DFT results

DD-r2SCAN run on bixbyite In₂O₃, vanadium atom occupying an indium lattice site, on the In site with 6 O neighbours at a mean 2.19 Å, net spin 1 μB at charge +1 and 2 μB at charge 0 finished: (+/0) level relative to the valence band maximum = 2.51 eV, donor ionization energy (+/0) = 1.01 eV
PBEsol run on Al vacancy on Al/Y-terminated C15 Al2Y(111), ideal cut, lowest-energy termination (remark: the same calculation in r2SCAN missed its lab check on pure metals' adatoms; a lower path may exist; a lower form of the defect may exist; this ideal face wouldn't be stable in equilibrium) finished: diffusion barrier E_m = 2.55 eV, diffusion activation energy including the defect formation energy, for the stoichiometric crystal at 300 °C = 3.84 eV
ωB97M-V//ωB97X-D3(BJ) run on the gas-phase dissociation InMe2(StBu)⁺ → InMe2⁺ + StBu (remark: not checked against measurements) finished: ΔE_diss(0 K) = 1.20 eV
RPBE//rev-vdW-DF2 run on Sc(C₂H₄)Br₂(ads) → ScBr₂(ads) + C₂H₄(ads) on mixed-terminated (Al/Sc) Al₃Sc(111) (remark: this method puts whole depositions too far uphill) finished: reaction energy E_rxn, non-interacting separate adsorbates = 0.01 eV